Computed values

According to DFT-r2SCAN, the (0001) surface plane of Ni3Sn-type La3Al (#194) (terminated by La3Al over La3Al) has a work function φ of 3.18 eV.
At the DFT-r2SCAN level, the (0001) surface plane of HoB2 (#191) (terminated by half a plane of Ho over 2 B) shows a work function φ of 3.11 eV.
At the DFT-r2SCAN level, the (101) surface plane of Ba2PdGa10 (#139) (terminated by half a plane of Ba over Ga and Pd) shows a work function φ of 2.86 eV.
At the DFT-r2SCAN level, the (01-12) surface plane of Sc4Ru3Al (#166) (terminated by half a plane of RuAl over 2 Sc) shows a work function φ of 3.60 eV.
At the DFT-r2SCAN level, the (011) surface plane of PuCoAl (#38) (terminated by Pu over Co, Al and PuCoAl) shows a work function φ of 2.94 eV.
At the DFT-r2SCAN level, the (110) surface plane of Mn3AuN (#221) (terminated by MnAuN over 2 Mn) shows a work function φ of 4.02 eV.
According to DFT-r2SCAN, the (10-10) surface of LiRh (P-6m2) (ending in Rh over Li) has a work function φ of 4.39 eV.
At the DFT-r2SCAN level, the (110) surface of CrH2 (I4/mmm) (ending in half a plane of H over Cr) shows a work function φ of 5.07 eV.
According to DFT-r2SCAN, the (001) surface plane of MnPt2Cu (#123) (terminated by MnCu over 2 Pt) has a work function φ of 3.95 eV.
According to DFT-r2SCAN, the (101) surface of La5Si3O (I4/mcm) (ending in half a plane of La over La and Si) has a work function φ of 2.53 eV.
According to DFT-r2SCAN, the (10-11) surface plane of YMgCu2 (#194) (terminated by half a plane of Mg over Y) has a work function φ of 3.01 eV.
According to DFT-r2SCAN, the (110) surface of SmPt4In (F-43m) (ending in SmPt2In over 2 Pt) has a work function φ of 3.68 eV.
According to DFT-r2SCAN, the (100) surface plane of Ti3Bi (#223) (terminated by half a plane of Ti over Ti2Bi) has a work function φ of 3.48 eV.
At the DFT-r2SCAN level, the (001) surface plane of Y4Ag3Au (#123) (terminated by Ag over Y, Ag, Y and Au) shows a work function φ of 3.98 eV.
According to DFT-r2SCAN, the (111) surface of Co21Ge2B6 (Fm-3m) (ending in Co over 7 Co) has a work function φ of 4.99 eV.
At the DFT-r2SCAN level, the (10-10) surface plane of YbZn2As2 (#164) (terminated by Yb over ZnAs) shows a work function φ of 3.00 eV.
At the DFT-r2SCAN level, the (001) surface plane of La16Ni8O33 (#82) (terminated by O over 4 O) shows a work function φ of 3.97 eV.
At the DFT-r2SCAN level, the (0001) surface plane of ScFeGe (#189) (terminated by Sc3Ge over Fe3Ge2) shows a work function φ of 3.92 eV.
At the DFT-r2SCAN level, the (001) surface plane of YBi2Cu2O4Se2 (#139) (terminated by Bi over 2 O) shows a work function φ of 2.43 eV.
At the DFT-r2SCAN level, the (011) surface plane of SrRh5As2 (#71) (terminated by Rh over As) shows a work function φ of 4.45 eV.
At the DFT-r2SCAN level, the (010) surface plane of TiTa4W3 (#47) (terminated by Ta2W2 over TiTa2W) shows a work function φ of 4.87 eV.
At the DFT-r2SCAN level, the (130) surface plane of BiTi8O7 (#65) (terminated by O over Ti) shows a work function φ of 3.73 eV.
At the DFT-r2SCAN level, the (110) surface plane of SrAu4Cd2 (#139) (terminated by Au over 2 Cd) shows a work function φ of 4.39 eV.
At the DFT-r2SCAN level, the (10-10) surface of D019 YAl3 (P63/mmc) (ending in Y over Al) shows a work function φ of 3.30 eV.
At the DFT-r2SCAN level, the (100) surface plane of marcasite FeS2 (#58) (terminated by S over Fe) shows a work function φ of 5.70 eV.
At the DFT-r2SCAN level, the (103) surface plane of NdRu2P2 (#139) (terminated by Ru over P) shows a work function φ of 4.07 eV.
According to DFT-r2SCAN, the (10-12) surface of YAuGe (P63mc) (ending in Au over Ge and 2 Y) has a work function φ of 3.70 eV.
In experiments on Zr5Al3 (phase not stated), the work function is 3 eV (1550 K, approximate). According to DFT-r2SCAN, the (101) surface of Zr5Al3 (I4/mcm) (ending in Zr over Al) has a work function φ of 3.73 eV.
According to DFT-r2SCAN, the (001) surface plane of Ag2FeF6 (#12) (terminated by half a plane of Ag over 3 F) has a work function φ of 6.93 eV.
At the DFT-r2SCAN level, the (10-11) surface plane of CuGeAsSe (#160) (terminated by half a plane of Se over Cu) shows a work function φ of 5.32 eV.
According to DFT-r2SCAN, the (001) surface plane of NpPt (#63) (terminated by NpPt over NpPt) has a work function φ of 3.29 eV.
According to DFT-r2SCAN, the (100) surface plane of PrCuSb2 (#129) (terminated by PrCuSb2 over PrCuSb2) has a work function φ of 3.92 eV.